DFT results

crystal & space group & method & remark & result \\
\hline
rhombohedral Mg$_4$N$_2$BrI & R$\bar{3}$m & DFT (r2SCAN) & - & hole mass (harmonic mean over directions) 0.378 m_e \\
rhombohedral Al$_2$MgSiO$_6$ & R$\bar{3}$ & SCAN+rVV10 & - & hole mass (harmonic mean over directions) 1.921 m_e \\
rhombohedral ordered Mg$_{0.8}$Cd$_{0.2}$Te & R3m & DFT (r2SCAN) & - & hole mass (harmonic mean over directions) 0.429 m_e \\
trigonal InKSe$_2$ & P$\bar{3}$m1 & DFT (r2SCAN) & - & hole mass (harmonic mean over directions) 0.609 m_e \\
orthorhombic Al$_3$PAs$_2$ & Imm2 & DFT (PBEsol) & - & hole mass (harmonic mean over directions) 0.271 m_e; shear modulus (Hill average) 41.47 GPa; Young's modulus (Hill average) 105.5 GPa; Poisson's ratio (Hill average) 0.272; Vickers hardness (empirical estimate) 6.262 GPa \\
rhombohedral MgCd$_3$STe$_3$ & R3m & DFT-LDA & - & hole mass (harmonic mean over directions) 0.164 m_e \\
rhombohedral HfMnF$_6$ & R$\bar{3}$ & hybrid DFT (HSE06) & doubtful & hole mass (harmonic mean over directions) 1.636 m_e \\
KZn2BS3Cl2 & R32 & r2SCAN+D3(BJ)-ATM & doubtful & hole mass (harmonic mean over directions) 1.018 m_e \\
monoclinic Ga$_2$SrO$_4$ & C2 & DFT (r2SCAN) & - & hole mass (harmonic mean over directions) 1.313 m_e \\
tetragonal Li$_2$Rb$_2$OBr$_2$ & I4/mmm & DFT (r2SCAN) & doubtful & hole mass (harmonic mean over directions) 4.791 m_e \\
Mg2Ta2O7 & Fd-3m & DFT (PBEsol) & doubtful & hole mass (harmonic mean over directions) 1.353 m_e \\
orthorhombic AlGa$_3$AsSbP$_2$ & Pmm2 & HISS+SOC & doubtful & hole mass (harmonic mean over directions) 0.217 m_e \\
monoclinic ZnMgLi$_2$K$_2$Te$_4$ & Cm & vdW-DF-C09 & - & hole mass (harmonic mean over directions) 0.531 m_e; energy of mixing from KLiZnTe2 and KLiMgTe2 in the P3m1 structure 3.011 meV/atom \\
rhombohedral Pb$_2$HgZnO$_6$ & R3 & hybrid DFT (HSE06) & doubtful & hole mass (harmonic mean over directions) 0.939 m_e \\
monoclinic VOCl$_2$Br & C2/m & r2SCAN+D3(BJ) & doubtful & hole mass (harmonic mean over directions) 1.309 m_e \\
monoclinic SnCaK$_4$Se$_2$Te$_2$ & Pm & DFT (PBEsol) & - & hole mass (harmonic mean over directions) 1.261 m_e \\